Simulation summary

Formula & Symmetry & Method & Remark & Volume [Å³ per atom] \\
\hline
KLiS & P63/mmc & r2SCAN & - & 23 \\
Ti$_2$V$_3$Mo$_2$ & C2/m & PBEsol & - & 14 \\
Ga$_5$PAs$_3$Sb & Cm & PET-OMAD-S+D3(BJ) (machine-learned potential) & - & 22 \\
SbP$_3$ & R3 & r2SCAN & - & 23 \\
RaMnSbF & P4/nmm & PBEsol & not the ground state & 24 \\
RhAlIn2 & Pnma & PET-OMat-S (machine-learned potential) & - & 20 \\
Au$_{12}$InSi & R$\bar{3}$ & r2SCAN & doubtful: it relaxed to a cell whose proportions differ from the given one's by over 8% & 18 \\
BaAgCuAs$_2$ & P4/nmm & HSE06 & - & 22 \\
Sr$_2$PbSnO$_6$ & P2$_1$/c & HSE06 & - & 14 \\
BaPdO$_3$ & P6$_3$mc & HSE06 & - & 15 \\
Ni$_5$SiAs & P4/mmm & PBEsol & - & 11 \\
Y2Ir3Rh & R-3m & r2SCAN & - & 18 \\